Simulation summary

* Ag<sub>3</sub>Pd (space group #194): LDA (VWN) (remark: doubtful: it includes the strain energy of another functional's geometry) energy per atom referenced to the Pm-3m structure 7.51 meV/atom
* D019 InTi<sub>3</sub> (space group #194): PET-OMat-S (machine-learned potential) energy per atom referenced to the Pm-3m structure -5.64 meV/atom
* KO<sub>3</sub>Ta (space group #65): LDA energy per atom referenced to the Pm-3m structure 57.48 meV/atom
* Cu<sub>3</sub>Pt (space group #139): revTPSS (remark: doubtful: it includes the strain energy of another functional's geometry) energy per atom referenced to the Pm-3m structure 3.50 meV/atom
* F<sub>3</sub>Lu (space group #164): PBEsol energy per atom referenced to the Pm-3m structure 8.12 meV/atom
* Mg<sub>3</sub>O<sub>4</sub>Zn (space group #166): HSE12 (remark: doubtful: it includes the strain energy of another functional's geometry) energy per atom referenced to the Pm-3m structure 1.26 meV/atom
* AuPd<sub>3</sub> (space group #139): HSE06 (remark: doubtful: it includes the strain energy of another functional's geometry) energy per atom referenced to the Pm-3m structure 2.32 meV/atom